WC run on HfTi4Mo3Si8 (space group Pmm2), As substituting for Si (site 2 of 4), 1 in 16 finished: density of electronic states g(E) within roughly 0.4 eV on either side of the Fermi level = 0.603 states/eV per atom
r²SCAN run on tungsten digermanide (WGe₂) (space group I4/mmm), (101) facet, d_slab = 6.1 Å finished: mean NN distance = 2.637 Å, z_max − z_min of the slab's atomic positions = 5.072 Å, smallest interatomic separation = 2.618 Å